LAK on r2SCAN geometries predicts that an In atom (with a share of the trapped electrons; neighbours O at 2.14, 2.23, 2.23 and 2.32 Å; nearest metal In at 2.97 Å; 1.98 Å from the defect) at an O vacancy holding one H (charge -1; as H on metal; the missing O was bonded to 3 In and 1 Zn; nearest metals In at 1.6 Å, In at 2.0 Å, Zn at 2.1 Å, In at 2.7 Å and In at 3.4 Å) in amorphous In-Ga-Zn-O (In:Ga:Zn = 5:1:3) (remark: such values missed their lab check, which had only other elements; a learned potential made the glass; it may ionize in a larger cell; metals trap two of the electrons, and in HSE06 such forms are almost never as stable as charge +1) has a quadrupole coupling C_Q of ¹¹⁵In of 279 MHz and a field-gradient asymmetry η of 0.39.
TASK on r2SCAN geometries gives Zn-doped AlP (F-43m, 3.8×10²⁰ cm⁻³, 1.56% of Al sites substituted) (periodic dopants in the neutral charge state, lattice vectors of the r2SCAN-relaxed undoped host, spin-orbit effects omitted) (remark: not checked against measurements) a shift of the valence band edge on doping (aligned at the host's cores) of 0.104 eV, a spectral weight kept by the valence band edge of 81 %, a share of the valence band edge on Zn of 4.2 %, a shift of the conduction band edge on doping (aligned at the host's cores) of 0.037 eV, a spectral weight kept by the conduction band edge of 99 % and a share of the conduction band edge on Zn of 0.5 %.
HSE06 hybrid DFT predicts that Na on Al's site in InAl3As4 (P-43m) (an ordered alloy, with the pure elements as reservoirs) (remark: not converged with the cell's size; not checked against measurements) has a formation energy with Fermi level at valence band top (charge -1) of 3.55 eV.
DD-r2SCAN predicts that the nitrogen–nitrogen complex (N(O)–N(O)) in monoclinic HfO₂ (P2₁/c) (O sites: CN = 3 to Hf, d_avg = 2.08 Å, and CN = 3 to Hf, d_avg = 2.08 Å, M = 1 μB (q = +3), 2 μB (q = +2), metastable at q = +3) (remark: it has rearranged away from the named sites; the spin is unsure) has a mass-weighted displacement ΔQ between the charge states (+3/+2) of 2.78 amu^½ Å and a largest displacement of an atom between the charge states (+3/+2) of 0.15 Å.